{"formula": "(30-32)-oriented Co surface", "sg": "P63/mmc", "case": "unreconstructed stepped surface, (10-11) terraces with closely spaced top two planes, PBEsol minimum-energy edge termination with 8-fold coordinated Co as its least coordinated atom", "experimental value": "Co (phase not stated): work function 5 eV (typical literature value)", "xc": "LDA on rescaled PBEsol geometries", "remark": "not checked against measurements", "work function φ [eV]": 5.20}